Calculated properties

Zr3Pd3Zn2Al (space group #38) by DFT (r2SCAN) -> minimum palladium–aluminum bond distance d_min 2.52 Å, minimum palladium–zinc bond distance d_min 2.61 Å, minimum zirconium–palladium bond distance d_min 2.80 Å
Cs2KTl3Br6 (space group C2/m) by r2SCAN+rVV10 -> K quadrupolar coupling magnitude 2.08 MHz, frequency of the uppermost K NQR line 1.12 MHz
Ba2Au (space group #12) by r2SCAN+rVV10 -> electron occupation of the 5p subshell per barium atom 6.0, mean energy of the filled barium 5p states measured from the Fermi level -14.44 eV, electron occupation of the 5d subshell per gold atom 9.8, mean energy of the filled gold 5d states measured from the Fermi level -4.70 eV
MnNi6In (space group #123) by DFT (r2SCAN) -> C11 245 GPa, C12 142 GPa, C13 146 GPa, C33 236 GPa, C44 119 GPa, C66 122 GPa
LaRuBN (space group P4/nmm) by DFT (r2SCAN) -> E_f -1.02 eV/atom
NaAgNpCl6 (space group #163) by r2SCAN+U -> ⟨q_Bader⟩(Na) 0.88 e, ⟨q_Bader⟩(Ag) 0.69 e, ⟨q_Bader⟩(Np) 2.35 e, ⟨q_Bader⟩(Cl) -0.65 e
Rb3K3MgBr8 (space group #166) by r2SCAN+rVV10 -> electron DOS mass m_de 0.43 m0, effective conduction band density of states (300 K) 7e+18 cm⁻³, energy difference between the first and second conduction bands 1.51 eV, hole effective mass 8.1 m0, m_h* (DOS) 13 m0, valence-band effective DOS at room temperature 1.2e+21 cm⁻³
Ni2Ge3 (space group Pnma) by DFT (r2SCAN) -> density of electronic states at ε_F 0.21 per eV per atom
KMnNpCl6 (space group #163) by r2SCAN+U+rVV10 -> E_hull 66 meV atom⁻¹, crystallographic density D_x 3.39 g/cm^3, energy of formation including the spin-orbit interaction -2.061 eV/atom
RhIr (space group #12) by DFT (r2SCAN) -> C44 223 GPa, C55 201 GPa, C66 173 GPa, C15 13.2 GPa, C25 32.6 GPa, C35 -46.5 GPa
NaPb2MnBr8 (space group P2/m) by r2SCAN+U+rVV10 -> ⟨q_Bader⟩(Na) 0.88 e, ⟨q_Bader⟩(Pb) 1.23 e, ⟨q_Bader⟩(Mn) 1.40 e, ⟨q_Bader⟩(Br) -0.59 e
La4Cu3O4Se4 (space group #121) by DFT (r2SCAN) -> bare Drude plasma energy 1.56 eV, unscreened plasma energy (minimum over polarisation directions) 0.84 eV, lowest plasmon frequency 0.83 eV, above-plasmon transparency window width 0.94 eV, absorptance averaged over the solar spectrum in the opaque limit 78 %, luminous transmittance of a 10 nm thick film 85 %